Calculated properties

Antisite mixing between the sublattices of cobalt monosilicide (space group P2_13) (long-range order parameter S = 0.90 (S = 1 fully ordered, S = 0 fully random), ferromagnetic starting moments) was studied in DFT (PBEsol), where its typical distance from Co to the nearest Co equals 2.62 Å, its typical distance from Co to the nearest Si equals 2.28 Å and its typical distance from Si to the nearest Si equals 2.60 Å.